Calculated properties

amorphous Ga-Zn oxide (Ga:Zn = 5:1), O atom (bonded to 3 Ga at 1.85 to 2.00 Å), defect-free, quenched sample 4 | DFT-r2SCAN (remark: such values missed their lab check; a learned potential made the glass) | C_Q (e²qQ/h) of ¹⁷O 4.22 MHz | electric field gradient asymmetry parameter 0.65
a-InGaZnO₄ obtained at a quenching rate of 270 K ps⁻¹, O atom (bonded to 1 In and 3 Zn; 3.99 Å from the defect) at an O vacancy with one H 3.5 Å away (charge -1; as H on metal; the missing O was bonded to 1 In and 3 Zn; the metals nearest to the vacant site are In at 1.6 Å, In at 1.8 Å, Zn at 2.0 Å, Zn at 3.6 Å and In at 3.9 Å) | DFT-r2SCAN (remark: such values missed their lab check; a learned potential made the glass; metals trap two of the electrons, and in HSE06 such forms are almost never as stable as charge +1; includes a lasting rearrangement of the glass) | C_Q (e²qQ/h) of ¹⁷O 2.10 MHz | electric field gradient asymmetry parameter 0.03
amorphous GaZnO_x (Ga/Zn = 1/1), O atom (bonded to 1 Ga and 3 Zn; to 1 Ga and 2 Zn without the defect; 2.76 Å from the defect) at an O vacancy with one H 3.9 Å away (charge -1; as H on metal; the missing O was bonded to 3 Ga; the metals nearest to the vacant site are Ga at 1.3 Å, Ga at 1.5 Å, Zn at 1.8 Å, Zn at 3.2 Å and Zn at 3.3 Å) | HSE06 on r2SCAN geometries (remark: such values missed their lab check; a learned potential made the glass; metals trap two of the electrons) | C_Q (e²qQ/h) of ¹⁷O 4.36 MHz
amorphous 10:1:1 indium-gallium-zinc oxide, O atom (bonded to 4 In; 3.44 Å from the defect) at an O vacancy (charge 0; the missing O was bonded to 2 In and 1 Ga; nearest metals In at 1.7 Å, Ga at 1.8 Å, In at 2.6 Å, Zn at 3.7 Å and Ga at 3.8 Å) | HSE06 on r2SCAN geometries (remark: such values missed their lab check; a learned potential made the glass; the sign means little, as η is near 1) | C_Q (e²qQ/h) of ¹⁷O -2.71 MHz
amorphous 1:4:1 indium-gallium-zinc oxide, O atom (bonded to 1 In and 3 Ga at 1.85 to 2.24 Å), no defects, quench #8 | DFT-r2SCAN (remark: such values missed their lab check; a learned potential made the glass) | C_Q (e²qQ/h) of ¹⁷O 1.82 MHz | electric field gradient asymmetry parameter 0.30
amorphous GaZnO_x (Ga/Zn = 2/1), O atom (bonded to 3 Ga; 3.40 Å from the defect) at an O vacancy holding two H (charge 0; as two H on metals; the missing O was bonded to 2 Ga and 2 Zn; nearest metals Zn at 1.7 Å, Ga at 2.0 Å, Ga at 2.2 Å, Zn at 2.4 Å and Zn at 3.5 Å) | HSE06 on r2SCAN geometries (remark: such values missed their lab check; a learned potential made the glass) | C_Q (e²qQ/h) of ¹⁷O 7.36 MHz
amorphous InGaO_x (In/Ga = 1/5), O atom (bonded to 1 In and 2 Ga; 3.04 Å from the defect) at interstitial H (charge -1; as a hydroxyl; nearest metals Ga at 2.4 Å, Ga at 2.7 Å, In at 2.7 Å, Ga at 2.8 Å and In at 3.2 Å) | LAK on r2SCAN geometries (remark: such values missed their lab check; a learned potential made the glass; it may ionize in a larger cell; metals trap two of the electrons, and in HSE06 such forms are almost never as stable as charge +1; the sign means little, as η is near 1) | C_Q (e²qQ/h) of ¹⁷O -4.09 MHz
amorphous InGaO_x (In/Ga = 1/2), O atom (bonded to 1 In and 3 Ga; 3.90 Å from the defect) at an O vacancy (charge 0; the missing O was bonded to 3 In and 1 Ga; nearest metals In at 1.7 Å, Ga at 2.1 Å, In at 2.3 Å, In at 2.4 Å and Ga at 3.0 Å) | LAK on r2SCAN geometries (remark: such values missed their lab check; a learned potential made the glass) | C_Q (e²qQ/h) of ¹⁷O 3.46 MHz
amorphous In-Zn oxide (In:Zn = 2:1), O atom (bonded to 3 In and 1 Zn; 2.45 Å from the defect) at two interstitial H from a split H2 (charge 0; as one H on metal and a hydroxyl; the metals nearest to either H are Zn at 1.8 Å, In at 2.0 Å, Zn at 2.5 Å, In at 2.6 Å and In at 2.6 Å) | HSE06 on r2SCAN geometries (remark: such values missed their lab check; a learned potential made the glass) | C_Q (e²qQ/h) of ¹⁷O 2.53 MHz
amorphous 3:2:1 indium-gallium-zinc oxide, O atom (bonded to 2 Ga and 1 Zn; 3.82 Å from the defect) at an O vacancy (charge 0; the missing O was bonded to 3 In and 1 Zn; nearest metals In at 1.9 Å, Zn at 1.9 Å, In at 2.1 Å, In at 3.2 Å and Zn at 3.5 Å) | HSE06 on r2SCAN geometries (remark: such values missed their lab check; a learned potential made the glass; it may ionize in a larger cell) | C_Q (e²qQ/h) of ¹⁷O 5.19 MHz
amorphous InZnO_x (In/Zn = 1/2), O atom (bonded to 2 In and 2 Zn; 3.02 Å from the defect) at an O vacancy (charge 0; the missing O was bonded to 2 In and 2 Zn; nearest metals In at 1.7 Å, Zn at 2.1 Å, Zn at 2.4 Å, In at 2.6 Å and Zn at 3.2 Å) | DFT-r2SCAN (remark: such values missed their lab check; a learned potential made the glass; it may ionize in a larger cell; the sign means little, as η is near 1) | C_Q (e²qQ/h) of ¹⁷O -2.40 MHz | electric field gradient asymmetry parameter 0.98
amorphous In-Ga oxide (In:Ga = 2:1), O atom (bonded to 2 In and 1 Ga; to 3 In and 1 Ga without the defect; 1.74 Å from the defect) at interstitial H (charge +1; as a hydroxyl; nearest metals Ga at 2.2 Å, Ga at 2.5 Å, In at 2.7 Å, In at 2.8 Å and Ga at 2.8 Å) | DFT-r2SCAN (remark: such values missed their lab check; a learned potential made the glass) | C_Q (e²qQ/h) of ¹⁷O 4.00 MHz | electric field gradient asymmetry parameter 0.06
amorphous InGaO_x (In/Ga = 3/1), O atom (bonded to 3 In; 3.00 Å from the defect) at an O vacancy with one H 3.7 Å away (charge -1; as H on metal; the missing O was bonded to 2 In and 1 Ga; the metals nearest to the vacant site are In at 2.0 Å, In at 2.0 Å, In at 3.4 Å, In at 3.4 Å and In at 3.5 Å) | DFT-r2SCAN (remark: such values missed their lab check; a learned potential made the glass; metals trap two of the electrons, and in HSE06 such forms are almost never as stable as charge +1) | C_Q (e²qQ/h) of ¹⁷O 4.01 MHz | electric field gradient asymmetry parameter 0.33